Simulation summary

Calculations on Na2PRb [R3m, no. 160] with PBEsol (remark: without LO-TO splitting) yield a highest-frequency Γ mode without LO–TO splitting of 230 cm⁻¹.